Calculated properties

Within DFT-r2SCAN, an O vacancy with added N near the interface of amorphous HfO2 on amorphous In2O3 (1.0 Å into the amorphous HfO2 from interface 1) (remark: one site in one model; a metastable level in HSE06; the same calculation in HSE06 missed its lab check) is found to have a (+1/0) charge transition level above the a-In$_{2}$O$_{3}$ VBM of 0.86 eV and a (0/-1) charge transition level above the a-In$_{2}$O$_{3}$ VBM of 0.90 eV.